Computed values

the reaction Al(CH3)2Cl* + Ti(CH3)Cl3* → Al(CH3)2Cl2* + Ti(CH3)Cl2* on Al-terminated γ-TiAl(110) by r2SCAN+rVV10//rev-vdW-DF2 (remark: the same calculation in rev-vdW-DF2 missed its lab check; the saddle is only one stage's, and another may be higher; DFT didn't follow the whole path; the slab's lower magnetic state isn't used) => E_TS − E_IS, with the reactants adsorbed separately as the initial state 1.06 eV
the reaction CH2CHC(O)CHC* + O* → CHCHC(O)CHC* + OH* on Ru(0001) by optB88-vdW//rev-vdW-DF2 (remark: the same calculation in rev-vdW-DF2 missed its lab check) => E_TS − E_IS, with the reactants adsorbed separately as the initial state 1.76 eV
step from cyclo[C(CHCH₂)CHCHCHCH]* and O* (initial state) to cyclo[C(CHCH)CHCHCHCH]* and OH* (final state) on the Rh(211) facet by r2SCAN+rVV10//rev-vdW-DF2 (remark: the same calculation in rev-vdW-DF2 missed its lab check; the slab's lower magnetic state isn't used) => E_TS − E_IS, with the reactants adsorbed separately as the initial state 1.11 eV
the reaction Al(CH3)2* + MoCl4* → Al(CH3)2Cl* + MoCl3* on Mo(110) by RPBE//rev-vdW-DF2 (remark: close to its periodic image, so may depend on the cell's size; only an estimate, as no saddle converged; the top lies below the separated reactants or products) => E_TS − E_IS, with the reactants adsorbed separately as the initial state 0.52 eV
F* + H₂* → HF* + H* on IrSi(011) (Si termination, cell axes b < a < c) by RPBE//rev-vdW-DF2 => E_TS − E_IS, with the reactants adsorbed separately as the initial state 1.54 eV
AlH(CH₃)₂Cl* + Rh(CO)₂* → Rh(CH₃)(CO)₂* + AlH(CH₃)Cl* step on the (110) surface of RhAl with mixed Al/Rh termination by optB88-vdW//rev-vdW-DF2 (remark: the same calculation in rev-vdW-DF2 missed its lab check; a bond is so stretched that an adsorbate may be little more than its pieces; the barrier may be far too high, as the path may not begin at the reactant's lowest pose) => E_TS − E_IS, with the reactants adsorbed separately as the initial state 1.12 eV
CH₂C* + O* → CHC* + OH* step on the (211) surface of Ir by rev-vdW-DF2 (remark: this method missed its lab check; a lower path, on which other bonds change too, may exist) => E_TS − E_IS, with the reactants adsorbed separately as the initial state 1.64 eV
reaction of adsorbed MoOCl₄ with adsorbed H to give adsorbed MoOCl₃ and HCl on the Si-terminated hexagonal MoSi₂(101̄1) surface by RPBE//rev-vdW-DF2 (remark: only an estimate, as no saddle converged) => E_TS − E_IS, with the reactants adsorbed separately as the initial state 1.50 eV
the reaction WOF4* + SiH3* → WOF3* + SiH3F* on W(110) by r2SCAN+rVV10//rev-vdW-DF2 (remark: the same calculation in rev-vdW-DF2 missed its lab check) => E_TS − E_IS, with the reactants adsorbed separately as the initial state 0.59 eV